orthorhombic Ga4ZrSc [Imm2, no. 44], (010) surface, slab thickness = 13.1 Å | DFT (PBEsol) | surface energy σ: 1.72 J/m2